Simulation summary

## Ir/Ir(111), single adatom at a B-type step with alternating Ir and Sn edge atoms
r2SCAN+rVV10 results
remark: this method missed its lab check on barriers; the search for paths was incomplete; the adatom is metastable, as it's lower once it enters or rearranges the surface; a saddle lies slightly off the traced path; the added element's arrangement is assumed
E_a for step descent by exchange (initial state at the upper step edge): 0.353 eV
E_ES (exchange), descent saddle relative to terrace saddle: 0.053 eV